Relaxed structures from a DFT study of interstitial B at the Frank partial of vacancy type in Si (Fd-3m)

They can include metastable forms and reference structures, such as a clean host or a free molecule. Learned potentials proposed many of the starting structures, and made any amorphous part.

The defect in the dipole's cell (BSi616, charge +1), relaxed in r2SCAN:
617
Lattice="21.269 -20.057 -2.2998 19.0102 20.057 1.6686 0 0 15.3992" pbc="T T T"
Si 34.03 -6.094 -0.578
Si 34.035 -3.702 -0.596
Si 36.257 -2.809 -0.613
Si 31.861 -7.113 -0.546
Si 29.617 -3.524 -0.508
Si 25.098 -1.146 -0.469
Si 22.973 -13.402 -0.36
Si 23.008 -11.053 -0.365
Si 29.706 -10.628 -0.444
Si 25.237 -10.2 -0.394
Si 25.266 -7.851 -0.396
Si 20.753 -7.288 -0.362
Si 27.443 -6.872 -0.441
Si 20.759 -4.977 -0.36
Si 27.448 -4.519 -0.43
Si 16.365 -4.161 -0.35
Si 22.969 -4.207 -0.379
Si 22.918 -1.914 -0.359
Si 18.65 -1.134 -0.383
Si 18.397 -17.286 -0.335
Si 20.677 -16.533 -0.344
Si 20.714 -14.184 -0.338
Si 16.169 -13.314 -0.295
Si 16.193 -10.947 -0.291
Si 18.479 -10.334 -0.327
Si 18.509 -8.012 -0.339
Si 14.03 -6.859 -0.293
Si 14.055 -4.527 -0.332
Si 25.098 1.141 -0.27
Si 11.757 -9.678 -0.185
Si 11.737 -7.293 -0.16
Si 7.351 -6.024 -0.079
Si 27.511 1.373 -0.147
Si 7.389 -3.613 -0.04
Si 9.664 -2.872 -0.046
Si 2.799 -0.378 0.046
Si 7.312 0.44 0.133
Si 9.554 -0.345 0.247
Si 30.718 0.252 1.102
Si 32.959 -0.486 1.247
Si 32.913 -2.933 1.336
Si 13.216 -1.358 1.265
Si 39.668 -0.384 1.307
Si 37.41 0.384 1.286
Si 30.747 -6.451 1.422
Si 30.787 -4.064 1.418
Si 15.497 -1.139 1.418
Si 30.58 2.945 1.363
Si 32.856 3.662 1.378
Si 32.9 6.093 1.418
Si 26.355 -13.277 1.54
Si 26.384 -10.905 1.528
Si 28.567 -9.916 1.489
Si 28.599 -7.532 1.482
Si 24.128 -7.146 1.536
Si 24.141 -4.814 1.545
Si 26.335 -3.866 1.53
Si 19.709 -1.915 1.525
Si 15.482 1.125 1.513
Si 21.832 -17.292 1.58
Si 24.096 -16.497 1.572
Si 17.298 -14.125 1.621
Si 24.122 -14.137 1.563
Si 19.578 -13.426 1.593
Si 19.614 -11.086 1.593
Si 21.87 -10.321 1.565
Si 15.109 -10.079 1.642
Si 21.9 -7.987 1.561
Si 15.117 -7.733 1.625
Si 17.41 -7.231 1.588
Si 17.443 -4.933 1.574
Si 19.668 -4.221 1.565
Si 12.98 -3.64 1.591
Si 26.132 -1.554 1.605
Si 21.873 -1.149 1.565
Si 21.857 1.152 1.607
Si 17.595 1.945 1.584
Si 23.946 4.182 1.636
Si 26.225 4.607 1.634
Si 26.255 6.949 1.597
Si 28.52 7.481 1.559
Si 21.784 8.051 1.648
Si 28.501 9.841 1.555
Si 21.795 10.37 1.647
Si 24.071 11.007 1.614
Si 24.087 13.366 1.626
Si 12.833 -10.62 1.718
Si 24.041 1.897 1.668
Si 17.378 4.22 1.666
Si 12.784 4.397 1.735
Si 19.574 5.006 1.652
Si 19.551 7.312 1.667
Si 14.994 7.786 1.71
Si 15.022 10.145 1.716
Si 17.245 11.033 1.684
Si 17.272 13.386 1.686
Si 19.525 14.186 1.664
Si 19.549 16.536 1.673
Si 21.821 17.298 1.662
Si 8.407 -6.947 1.838
Si 10.66 -6.342 1.791
Si 10.672 -3.928 1.836
Si 12.805 6.772 1.752
Si 10.565 10.548 1.771
Si 3.965 -3.536 1.911
Si 6.238 -2.786 1.9
Si 3.977 2.797 1.947
Si 10.697 3.132 1.932
Si 6.219 3.649 1.937
Si 6.228 6.039 1.911
Si 8.412 7.029 1.879
Si 6.187 -0.379 2.032
Si 27.76 0.142 1.967
Si 3.942 0.408 1.984
Si 10.584 0.672 2.231
Si 29.711 -0.739 3.001
Si 12.643 -0.113 3.134
Si 36.273 -2.805 3.243
Si 36.299 -0.408 3.214
Si 34.065 0.39 3.179
Si 31.883 -7.141 3.336
Si 34.038 -6.089 3.278
Si 34.05 -3.69 3.264
Si 29.592 -3.215 3.26
Si 34 2.812 3.285
Si 36.271 3.565 3.27
Si 29.614 4.002 3.346
Si 29.706 -10.629 3.409
Si 27.471 -6.826 3.418
Si 27.504 -4.45 3.439
Si 16.519 -1.895 3.353
Si 18.674 -1.139 3.443
Si 14.275 1.577 3.434
Si 29.615 6.435 3.401
Si 31.86 7.045 3.362
Si 18.409 -17.282 3.524
Si 20.685 -16.529 3.511
Si 20.721 -14.179 3.515
Si 22.979 -13.394 3.492
Si 23.015 -11.043 3.486
Si 18.476 -10.339 3.522
Si 25.246 -10.178 3.457
Si 18.502 -8.02 3.511
Si 25.282 -7.82 3.456
Si 20.743 -7.299 3.49
Si 20.749 -4.992 3.49
Si 14.055 -4.53 3.516
Si 16.365 -4.161 3.497
Si 22.952 -4.22 3.479
Si 22.818 -1.936 3.523
Si 18.643 1.161 3.49
Si 20.8 1.932 3.532
Si 27.314 3.703 3.546
Si 25.167 7.8 3.53
Si 25.164 10.147 3.527
Si 27.429 10.734 3.488
Si 16.17 -13.317 3.555
Si 16.192 -10.952 3.559
Si 14.028 -6.864 3.555
Si 24.932 -1.118 3.566
Si 13.992 3.853 3.632
Si 20.666 4.236 3.57
Si 16.179 4.806 3.603
Si 22.874 4.956 3.566
Si 16.165 7.132 3.626
Si 22.89 7.26 3.561
Si 18.386 7.99 3.597
Si 18.399 10.323 3.603
Si 13.879 10.857 3.649
Si 20.648 11.103 3.577
Si 13.905 13.233 3.645
Si 20.674 13.443 3.584
Si 16.125 14.123 3.615
Si 22.946 14.162 3.555
Si 16.141 16.488 3.612
Si 18.395 17.295 3.6
Si 11.758 -9.688 3.66
Si 11.735 -7.3 3.688
Si 24.906 1.148 3.683
Si 11.668 7.459 3.691
Si 11.704 9.844 3.692
Si 7.347 -6.011 3.77
Si 7.387 -3.605 3.81
Si 9.664 -2.87 3.803
Si 27.181 1.401 3.843
Si 9.555 6.301 3.803
Si 2.796 -0.377 3.896
Si 0.541 0.389 3.874
Si 7.359 2.871 3.866
Si 9.548 3.876 3.852
Si 7.31 0.44 3.985
Si 9.554 -0.345 4.097
Si 30.73 0.345 4.956
Si 13.237 -1.36 5.111
Si 32.957 -0.449 5.079
Si 30.722 -6.368 5.232
Si 30.737 -3.932 5.193
Si 32.906 -2.893 5.177
Si 39.679 -0.383 5.167
Si 37.43 0.389 5.152
Si 30.6 2.913 5.233
Si 32.867 3.657 5.229
Si 28.569 -9.905 5.338
Si 28.608 -7.517 5.333
Si 15.523 -1.14 5.265
Si 32.906 6.083 5.267
Si 28.546 7.386 5.347
Si 21.83 -17.291 5.438
Si 24.095 -16.496 5.426
Si 24.122 -14.134 5.415
Si 19.577 -13.426 5.445
Si 26.355 -13.271 5.39
Si 19.613 -11.087 5.443
Si 26.385 -10.897 5.377
Si 21.868 -10.322 5.415
Si 21.896 -7.989 5.411
Si 17.404 -7.236 5.438
Si 24.124 -7.148 5.387
Si 17.437 -4.938 5.424
Si 24.131 -4.819 5.4
Si 19.658 -4.226 5.417
Si 26.319 -3.871 5.383
Si 12.984 -3.639 5.439
Si 19.657 -1.921 5.394
Si 21.801 -1.149 5.444
Si 15.506 1.124 5.353
Si 17.625 1.937 5.422
Si 26.26 6.932 5.445
Si 28.517 9.778 5.374
Si 24.065 11.015 5.45
Si 17.298 -14.125 5.473
Si 15.106 -10.082 5.491
Si 15.113 -7.736 5.474
Si 26.095 -1.577 5.538
Si 21.752 1.151 5.498
Si 17.376 4.211 5.514
Si 23.952 4.188 5.49
Si 26.246 4.596 5.463
Si 19.567 4.998 5.498
Si 19.551 7.306 5.512
Si 21.785 8.038 5.491
Si 21.794 10.361 5.492
Si 17.246 11.033 5.534
Si 17.273 13.386 5.536
Si 24.084 13.372 5.468
Si 19.524 14.188 5.513
Si 19.548 16.538 5.523
Si 21.821 17.299 5.513
Si 12.831 -10.624 5.566
Si 10.663 -6.34 5.636
Si 23.894 1.914 5.592
Si 12.786 4.394 5.583
Si 12.807 6.768 5.6
Si 14.995 7.784 5.56
Si 15.024 10.144 5.566
Si 10.575 10.529 5.639
Si 8.412 -6.951 5.669
Si 10.675 -3.925 5.684
Si 8.411 7.028 5.73
Si 3.964 -3.538 5.762
Si 6.237 -2.785 5.752
Si 27.712 0.124 5.827
Si 3.934 0.408 5.837
Si 3.973 2.798 5.799
Si 10.699 3.131 5.781
Si 6.216 3.649 5.788
Si 6.227 6.038 5.763
Si 6.182 -0.379 5.884
Si 10.591 0.67 6.079
Si 29.705 -0.705 6.824
Si 12.654 -0.111 6.976
Si 34.049 0.394 7.034
Si 31.869 -7.114 7.141
Si 34.032 -6.079 7.119
Si 34.036 -3.679 7.105
Si 29.588 -3.186 7.105
Si 36.264 -2.802 7.092
Si 36.286 -0.405 7.066
Si 33.998 2.815 7.143
Si 36.269 3.565 7.126
Si 16.516 -1.894 7.22
Si 29.607 3.995 7.204
Si 29.612 6.427 7.247
Si 31.856 7.042 7.206
Si 22.976 -13.394 7.344
Si 23.014 -11.042 7.336
Si 29.706 -10.622 7.256
Si 25.245 -10.175 7.307
Si 25.283 -7.816 7.305
Si 20.739 -7.301 7.339
Si 27.473 -6.817 7.269
Si 20.742 -4.994 7.341
Si 27.505 -4.439 7.285
Si 16.367 -4.16 7.35
Si 22.941 -4.22 7.333
Si 18.667 -1.138 7.327
Si 14.289 1.577 7.275
Si 25.155 7.837 7.349
Si 27.433 10.727 7.299
Si 18.389 -17.284 7.386
Si 20.673 -16.531 7.368
Si 20.715 -14.181 7.368
Si 16.165 -13.317 7.405
Si 16.19 -10.951 7.409
Si 18.473 -10.34 7.372
Si 18.499 -8.021 7.361
Si 14.031 -6.859 7.404
Si 14.057 -4.527 7.366
Si 22.782 -1.938 7.383
Si 18.611 1.161 7.37
Si 20.755 1.936 7.429
Si 27.306 3.695 7.384
Si 20.658 4.241 7.419
Si 22.868 4.958 7.415
Si 22.886 7.263 7.413
Si 18.389 7.988 7.444
Si 25.159 10.171 7.36
Si 20.649 11.104 7.422
Si 20.673 13.443 7.431
Si 22.947 14.158 7.405
Si 11.759 -9.677 7.504
Si 11.738 -7.293 7.536
Si 24.887 -1.121 7.482
Si 13.994 3.851 7.481
Si 16.18 4.803 7.452
Si 16.168 7.129 7.473
Si 11.674 7.445 7.544
Si 11.716 9.824 7.547
Si 18.4 10.322 7.452
Si 13.883 10.855 7.5
Si 13.912 13.233 7.497
Si 16.131 14.123 7.468
Si 16.146 16.488 7.468
Si 18.399 17.296 7.455
Si 7.352 -6.023 7.613
Si 24.867 1.145 7.551
Si 7.389 -3.613 7.656
Si 9.665 -2.872 7.652
Si 0.535 0.39 7.738
Si 27.141 1.39 7.681
Si 7.36 2.869 7.715
Si 9.549 3.874 7.701
Si 9.556 6.3 7.653
Si 2.793 -0.378 7.754
Si 7.312 0.439 7.831
Si 9.556 -0.347 7.943
Si 30.679 0.312 8.838
Si 32.92 -0.458 8.926
Si 30.739 -3.989 9.011
Si 32.89 -2.905 9.028
Si 13.223 -1.357 8.962
Si 39.654 -0.383 9.027
Si 37.389 0.386 9.019
Si 30.729 -6.399 9.062
Si 15.504 -1.138 9.12
Si 30.578 2.932 9.113
Si 32.849 3.662 9.081
Si 32.898 6.09 9.117
Si 26.356 -13.273 9.238
Si 26.385 -10.9 9.225
Si 28.566 -9.904 9.188
Si 28.599 -7.514 9.186
Si 24.122 -7.145 9.236
Si 26.317 -3.862 9.231
Si 15.484 1.125 9.216
Si 26.197 4.695 9.226
Si 28.526 7.456 9.155
Si 28.509 9.823 9.204
Si 21.835 -17.292 9.284
Si 24.098 -16.497 9.273
Si 17.282 -14.13 9.327
Si 24.123 -14.136 9.264
Si 19.567 -13.431 9.297
Si 19.608 -11.089 9.293
Si 21.865 -10.323 9.265
Si 15.113 -10.067 9.34
Si 21.895 -7.989 9.26
Si 15.119 -7.724 9.325
Si 17.411 -7.227 9.289
Si 17.443 -4.93 9.277
Si 24.13 -4.814 9.251
Si 19.665 -4.219 9.272
Si 12.982 -3.638 9.288
Si 19.689 -1.913 9.269
Si 21.843 -1.143 9.336
Si 17.596 1.944 9.291
Si 23.938 4.178 9.34
Si 26.24 7.009 9.259
Si 21.783 8.053 9.337
Si 21.795 10.371 9.34
Si 24.07 11.011 9.303
Si 24.087 13.368 9.32
Si 12.839 -10.599 9.415
Si 21.779 1.158 9.37
Si 17.375 4.218 9.368
Si 12.789 4.388 9.434
Si 19.569 5.005 9.352
Si 19.551 7.311 9.365
Si 14.998 7.781 9.409
Si 15.027 10.141 9.416
Si 17.249 11.032 9.384
Si 17.275 13.385 9.388
Si 19.527 14.187 9.364
Si 19.55 16.537 9.376
Si 21.822 17.297 9.365
Si 8.411 -6.953 9.523
Si 10.662 -6.341 9.486
Si 10.674 -3.927 9.534
Si 26.049 -1.573 9.455
Si 23.937 1.894 9.5
Si 12.812 6.76 9.452
Si 10.569 10.547 9.464
Si 3.967 -3.54 9.613
Si 6.24 -2.79 9.6
Si 3.978 2.797 9.648
Si 10.699 3.128 9.63
Si 6.22 3.65 9.636
Si 6.229 6.04 9.611
Si 8.411 7.033 9.578
Si 6.189 -0.383 9.731
Si 27.682 0.122 9.657
Si 3.944 0.407 9.685
Si 10.583 0.669 9.928
Si 29.604 -0.94 10.57
Si 12.64 -0.115 10.831
Si 29.538 -3.334 10.912
Si 36.253 -2.806 10.943
Si 36.226 -0.409 10.938
Si 33.953 0.383 10.911
Si 31.866 -7.122 10.989
Si 34.029 -6.087 10.968
Si 34.03 -3.69 10.95
Si 33.941 2.809 11.008
Si 36.234 3.559 10.988
Si 29.549 4.205 10.971
Si 29.708 -10.631 11.1
Si 27.446 -6.836 11.127
Si 16.503 -1.893 11.068
Si 14.269 1.576 11.136
Si 27.254 3.89 11.125
Si 29.591 6.571 11.062
Si 31.86 7.074 11.05
Si 18.399 -17.287 11.222
Si 20.678 -16.532 11.21
Si 20.715 -14.183 11.214
Si 22.974 -13.398 11.191
Si 23.01 -11.049 11.185
Si 18.473 -10.336 11.222
Si 25.239 -10.189 11.155
Si 18.505 -8.014 11.211
Si 25.271 -7.836 11.152
Si 20.749 -7.289 11.19
Si 20.76 -4.978 11.192
Si 14.054 -4.525 11.216
Si 27.436 -4.468 11.164
Si 16.365 -4.159 11.2
Si 22.963 -4.196 11.194
Si 18.651 -1.133 11.172
Si 18.608 1.166 11.223
Si 25.163 7.824 11.217
Si 25.162 10.163 11.222
Si 27.434 10.726 11.157
Si 16.15 -13.315 11.257
Si 16.186 -10.946 11.259
Si 14.03 -6.857 11.255
Si 22.896 -1.901 11.266
Si 20.755 1.941 11.283
Si 13.992 3.852 11.335
Si 20.663 4.246 11.274
Si 16.179 4.806 11.305
Si 22.868 4.985 11.254
Si 16.167 7.132 11.326
Si 22.884 7.284 11.257
Si 18.389 7.991 11.297
Si 18.402 10.323 11.303
Si 13.88 10.858 11.345
Si 20.651 11.104 11.274
Si 13.905 13.236 11.34
Si 20.676 13.443 11.283
Si 16.125 14.125 11.316
Si 22.95 14.156 11.257
Si 16.138 16.491 11.316
Si 18.393 17.296 11.305
Si 11.759 -9.675 11.359
Si 11.737 -7.291 11.388
Si 27.23 1.604 11.398
Si 11.671 7.455 11.385
Si 11.708 9.84 11.382
Si 7.353 -6.024 11.467
Si 7.39 -3.614 11.508
Si 9.665 -2.873 11.503
Si 25.054 -1.157 11.533
Si 24.973 1.124 11.458
Si 9.549 3.874 11.548
Si 9.558 6.3 11.499
Si 2.799 -0.38 11.598
Si 0.543 0.388 11.579
Si 7.361 2.869 11.563
Si 7.312 0.438 11.682
Si 9.554 -0.347 11.795
Si 30.388 -0.26 12.704
Si 13.217 -1.359 12.815
Si 32.81 -0.496 12.813
Si 37.408 0.384 12.846
Si 30.721 -6.416 12.914
Si 30.723 -4.007 12.867
Si 32.883 -2.938 12.88
Si 39.667 -0.386 12.863
Si 32.777 3.659 12.947
Si 28.568 -9.923 13.032
Si 28.597 -7.543 13.025
Si 15.499 -1.139 12.971
Si 30.369 3.441 13.026
Si 32.87 6.096 12.97
Si 28.529 7.452 13.048
Si 21.834 -17.293 13.13
Si 24.098 -16.498 13.121
Si 24.122 -14.139 13.112
Si 19.57 -13.428 13.141
Si 26.355 -13.279 13.087
Si 19.611 -11.086 13.141
Si 26.383 -10.908 13.074
Si 21.868 -10.32 13.114
Si 21.904 -7.984 13.109
Si 17.411 -7.229 13.139
Si 24.134 -7.142 13.085
Si 17.443 -4.932 13.125
Si 24.166 -4.809 13.098
Si 19.665 -4.218 13.118
Si 26.298 -3.711 13.105
Si 12.981 -3.64 13.141
Si 19.668 -1.913 13.105
Si 15.481 1.125 13.067
Si 28.885 1.516 13.119
Si 17.593 1.945 13.141
Si 26.237 4.653 13.129
Si 26.248 6.982 13.146
Si 28.509 9.822 13.072
Si 17.286 -14.128 13.168
Si 15.112 -10.068 13.193
Si 15.118 -7.724 13.175
B 26.086 -1.698 13.19
Si 21.82 -1.147 13.156
Si 21.791 1.157 13.212
Si 17.376 4.22 13.22
Si 23.948 4.233 13.18
Si 19.571 5.007 13.204
Si 19.552 7.314 13.217
Si 21.786 8.051 13.193
Si 21.796 10.37 13.194
Si 17.247 11.033 13.233
Si 24.072 11.008 13.159
Si 17.273 13.386 13.235
Si 24.088 13.366 13.173
Si 19.525 14.186 13.213
Si 19.549 16.536 13.224
Si 21.822 17.296 13.213
Si 12.836 -10.599 13.269
Si 10.662 -6.342 13.339
Si 23.938 1.961 13.303
Si 12.784 4.397 13.284
Si 12.806 6.772 13.3
Si 14.995 7.786 13.259
Si 15.023 10.145 13.264
Si 10.568 10.542 13.313
Si 8.411 -6.953 13.379
Si 10.672 -3.927 13.386
Si 8.413 7.027 13.424
Si 3.967 -3.541 13.462
Si 6.24 -2.79 13.45
Si 3.943 0.407 13.533
Si 3.979 2.796 13.496
Si 10.697 3.132 13.481
Si 6.22 3.649 13.485
Si 6.229 6.038 13.459
Si 6.188 -0.382 13.582
Si 27.631 -0.629 13.844
Si 10.582 0.672 13.778
Si 36.257 -0.413 14.749
Si 12.638 -0.113 14.682
Si 33.996 0.377 14.716
Si 29.676 -1.189 14.778
Si 33.962 2.806 14.831
Si 36.248 3.559 14.813
Si 16.502 -1.894 14.916
Si 31.855 7.071 14.919
Si 14.267 1.579 14.985
Si 29.532 4.27 15.045
Si 29.569 6.619 15.022
Si 27.434 10.726 15.022
Si 18.614 1.165 15.066
Si 20.762 1.942 15.118
Si 27.26 3.769 15.081
Si 20.671 4.247 15.122
Si 22.88 4.983 15.116
Si 22.886 7.282 15.118
Si 25.165 7.819 15.083
Si 18.387 7.992 15.147
Si 25.164 10.16 15.079
Si 20.65 11.104 15.126
Si 20.675 13.443 15.133
Si 22.95 14.156 15.107
Si 13.989 3.856 15.183
Si 16.177 4.809 15.154
Si 16.165 7.135 15.175
Si 11.668 7.459 15.239
Si 11.705 9.843 15.237
Si 18.4 10.324 15.153
Si 13.879 10.857 15.196
Si 13.904 13.233 15.19
Si 16.124 14.122 15.164
Si 16.138 16.487 15.162
Si 18.394 17.294 15.152
Si 0.544 0.388 15.424
Si 7.36 2.87 15.414
Si 9.548 3.876 15.4
Si 9.556 6.302 15.35
